DFT results

Al1 N1 Se2 Zn2 (Cmc2_1) was studied in DFT-HSE06, where its electron effective mass m* equals 0.18 m_e.
Within DFT-r2SCAN, Na3TeF (Pm-3m) (+1.5% biaxial strain in the (001) plane, other dimensions held) is found to have a hole effective mass (harmonic mean over directions) of 0.827 m_e, a strain energy Es of 2.882 meV/atom and an avg. in-plane stress (+ = tension) of 1.245 GPa.
zinc(II) oxide (P3m1) was studied in DFT-HSE06, where its calculated bandgap energy equals 2.45 eV. Experimentally, ZnO (P63mc) has a band gap of 3.25 eV.
Within DFT-PBEsol, Hf2Co3NiSi4 (C222) (remark: without LO-TO splitting) is found to have a highest optical phonon frequency at Γ of 529 cm-1.
Within rev-vdW-DF2, Cd1 Cu3 O6 Sn2 (P4mm) (remark: doubtful: a missing or small moment may come from starting with too little spin, or none) is found to have a near-Fermi-level density of states (DOS, window half-width ≈ 0.4 eV) of 0.304 states/eV per atom.
Within DFT (LDA), C12Cl8N4S2 (C2/m) (remark: doubtful: the gap is so narrow that the bands may be crossed or inverted) is found to have a calculated bandgap energy of 0.07 eV.
AgHF2 (P63/mmc) was studied in Hartree-Fock, where its wavenumber of the lowest-lying optical phonon at the Brillouin zone centre (negative if imaginary) equals -280.8 cm-1.
B1 Ga3 P4 (Amm2) was studied in DFT-HSE06, where its cell parameter a equals 3.687 Å, its unit-cell edge length b equals 7.401 Å, its c equals 10.54 Å, its D_calc equals 3.969 g/cc and its average nearest-neighbour interatomic distance equals 2.175 Å.
Within PET-OMAD-S (machine-learned potential), Ge1 Rb2 Se4 Zn1 (P4/nbm) is found to have a Voigt–Reuss–Hill shear modulus of 15.58 GPa, a VRH Young's modulus of 38.19 GPa, a maximum zone-centre phonon frequency ω_max of the modelled cell of 276.3 cm-1, a total energy with respect to the I-42m-ordered phase of 7.301 meV/atom, a Poisson's ratio from the Hill-averaged bulk and shear moduli of 0.225 and a longitudinal sound speed in the polycrystalline material of 3.038 km s⁻¹.
Ba4Bi2S (I4/mmm) (at 3 GPa) was studied in DFT-PBEsol, where its calculated bandgap energy equals 0.32 eV.
Within rMS-RPBEl, Cl2 Cs1 I1 Li2 (I-42m) is found to have a volume of 32.9 Å³/atom.
Co1 Ge1 V1 (Pnma) (-1% (100) biaxial strain) was studied in DFT-r2SCAN, where its cell parameter a equals 6.083 Å, its unit-cell edge length b equals 3.595 Å, its c equals 6.832 Å, its D_calc equals 8.112 g/cc, its average nearest-neighbour interatomic distance equals 2.362 Å and its shortest Ge–neighbor distance in the first coordination shell equals 2.280 Å.